Crystal; Space group; Case; Theory; Remark; Result
RuH(PF₃)* dissociation to RuH* + PF₃* over the Ru/Si-terminated CsCl-type RuSi(110) slab; -; -; optB88-vdW//rev-vdW-DF2; the same calculation in rev-vdW-DF2 missed its lab check; barrier height from the adsorbed reactant to the transition state 1.08 eV
gaseous Zn(tBu)⁺; -; cation of: (tert-butyl)zinc; ωB97M-V//ωB97X-D3(BJ); -; spin multiplicity of the lowest electronic state 1
amorphous In-Zn oxide (In:Zn = 1:1); -; "O atom (bonded to 3 In and 1 Zn; to 2 In and 2 Zn without the defect; 3.58 Å from the defect) at an O vacancy holding one H (charge +1; as H on metal; the missing O was bonded to 3 In and 1 Zn; nearest metals In at 2.0 Å, In at 2.3 Å, In at 2.5 Å, Zn at 2.6 Å and Zn at 2.6 Å)"; DFT-r2SCAN; "not checked against measurements; a learned potential made the glass; without the cell's charged background, about 0.2 eV higher per unit of positive charge; with the core hole its sign may differ"; "O 1s XPS binding energy shift (initial-state approximation) referenced to the mean of all O sites in the defect-free film 0.10 eV; initial-state contribution to the O 1s binding energy shift, referenced to the same atom with no defect present -0.24 eV"
the gas-phase dissociative ionization e⁻ + SiMe2(SiMe3) → SiMe(SiMe3) + CH3⁺ + 2 e⁻; -; -; PBE0-D3(BJ)//ωB97X-D3(BJ); not checked against measurements; reaction threshold energy from thermochemistry at 0 K 13.07 eV
Pb-substituted polar orthorhombic Hf₀.₅Zr₀.₅O₂ with Pb on 9.38% of cation sites and 4.69% of the O sites vacant to compensate it; -; stress-free, one quasi-random Zr15Hf14Pb3O61 cell, lowest unconstrained path found for polarization reversal in 32 formula units; HSE06 on r2SCAN+rVV10 geometries; -; calculated E_gap (at the transition state) 3.94 eV
HN(CH₃)₂(ads) on RhAl(110) with Al/Rh termination; -; -; optB88-vdW//rev-vdW-DF2; the same calculation in rev-vdW-DF2 missed its lab check; "chemisorption or physisorption energy (negative if bound) -1.18 eV; ΔE_form with CH₄, NH₃ and H₂ gases as the energy reference 0.70 eV"
amorphous ternary oxide containing gallium and zinc in a mole ratio of 1 to 1; -; "O atom (bonded to 3 Ga; 2.71 Å from the defect) at an O vacancy (charge 0; the missing O was bonded to 3 Ga; nearest metals Ga at 1.5 Å, Ga at 1.7 Å, Ga at 2.7 Å, Zn at 3.1 Å and Zn at 3.2 Å)"; DFT-r2SCAN; "not checked against measurements; a learned potential made the glass; with the core hole its sign may differ"; "O 1s XPS binding energy shift (initial-state approximation) referenced to the mean of all O sites in the defect-free film -0.46 eV; initial-state contribution to the O 1s binding energy shift, referenced to the same atom with no defect present -0.19 eV"
aqueous conversion of [MoO2(C2H2O3)(OH)(H2O)]⁻ (distorted octahedral, singlet, ligand bound by 1 alcohol O and 1 carboxyl O) to [MoO3(C2H3O3)(H2O)]⁻ (octahedral, singlet, ligand bound by 1 alcohol OH and 1 carboxyl O, protonated at coordinated alcohol O); -; "balanced by liquid water; ligand, in any protonation state: glycolate"; r2SCAN-D4/SMD//B3LYP-D4 with no outer waters; not checked against measurements; ΔG°(25 °C) 26.9 kJ/mol
C6H6 adsorbed on Mo/N-terminated β-Mo2N(001); -; -; optB88-vdW//rev-vdW-DF2; the same calculation in rev-vdW-DF2 missed its lab check on binding energies; "Gibbs adsorption energy within the harmonic approximation at 200 °C and 10 Pa -1.26 eV; Gibbs adsorption energy within the harmonic approximation at 300 °C and 10 Pa -1.00 eV; Gibbs adsorption energy within the harmonic approximation at 400 °C and 10 Pa -0.74 eV"
one Co atom on free-standing pristine monolayer GaSe; -; -; HSE06+rVV10 on r2SCAN+rVV10 geometries; "not checked against measurements; a trap on the path costs more to leave"; energy barrier for passing through the monolayer from the landing site 0.05 eV
an N vacancy with added H near the interface of Si3N4 on Si(001); -; 0.1 Å into the Si from interface 1; DFT-r2SCAN; "one site in one model; includes a wider rearrangement of the stack; not checked against measurements"; "energy gain on capture of a free H atom (positive if bound) without change of the charge state +1 3.07 eV; energy gain on capture of a free H atom (positive if bound) without change of the charge state 0 3.48 eV; H binding energy with respect to the isolated atom, Fermi energy at the valence-band edge of Si (positive if binding is favourable) 3.38 eV; BE relative to gas-phase atomic H (EF = (EC + EV)/2 of Si, positive = favorable binding) 3.48 eV; Eb vs. free H atom (EF = EC of Si, positive if bound) 3.28 eV"
SiO₂ (amorphous, low density); -; one HF molecule, at one cell's lowest site, centred 2.63 Å from the nearest atom of the undisturbed glass, closest contact H to O 1.71 Å; PBE0-D3(BJ) on r2SCAN+rVV10 geometries; "not checked against measurements; the glass is a bond-switching model"; insertion energy (from the gas phase, negative when bound) -0.41 eV
tantalum monocarbide (TaC); Fm3̄m, No. 225; neutral V_C center; RPBE on r2SCAN geometries; not checked against measurements; defect formation energy with the carbon chemical potential set to diamond 0.42 eV
gas-phase reaction VPhCl3 → VCl3 + Ph; -; -; a collision-limit estimate on PBE0-D3(BJ); not checked against measurements; "log10 of the upper limit to the high-pressure-limit rate constant (s⁻¹) at 200 °C -4.2; log10 of the upper limit to the high-pressure-limit rate constant (s⁻¹) at 300 °C -0.2; log10 of the upper limit to the high-pressure-limit rate constant (s⁻¹) at 400 °C 2.6"
zinc-blende GaAs; F-43m; interstitial C, charge 0, spin 1, about Cs symmetry, nucleus: As with 4 Ga at 2.42 to 2.46 Å, 4.91 Å from the atom with the most spin, mean of 2 alike; DFT-HSE06; "the isotropic part lacks core polarization; in a test radical the isotropic part was over 25% off the all-electron value"; "isotropic part of the ⁷⁵As hyperfine interaction 30.9 MHz; ⁷⁵As anisotropic hyperfine constant b (A∥ = a + 2b) 4.52 MHz"
2H-aluminum nitride; -; C_N-Li_Al, in its lowest form at each charge; DFT-r2SCAN; not checked against measurements; "Ω_rel for q = -1 with EF at the valence-band maximum 6.3 Å^3; ΔV_rel (q = -1, EF = EC) -0.5 Å^3; formation energy shift per percent of tensile biaxial (001) strain, q = -1, at EF = EV -341 meV/%; dE_f/dε (uniaxial stress ∥ [100], tensile ε > 0, q = -1, EF = E_VBM) -121 meV/%"